Y–Sc co-doped polar o-phase Hf0.5Zr0.5O2 (Pca2_1) with Y on 6.25% and Sc on 6.25% of cation sites, compensated by vacancies on 3.12% of O sites (σ = 0, one Hf14Zr14Y2Sc2O62 SQS supercell, coherent polarization reversal with polar/spacer layer exchange) was studied in HSE06 on r²SCAN+rVV10 geometries (remark: the polar phase is strongly distorted), where its calculated bandgap energy (at the transition state) equals 5.25 eV. The reaction O-H* + SiH2Cl2 → O-SiH2Cl* + HCl (first ligand exchange) on hydroxylated wurtzite ZnO(0001) surface with a bridging OH density of 5.6 nm⁻² (1.08 nm² simulation cell) was studied in r²SCAN+rVV10 (remark: a more strongly bound state lies off this path; the polar slab has an unscreened field), where its change in the pre-reaction adsorption energy on including ZPE equals 0.09 eV.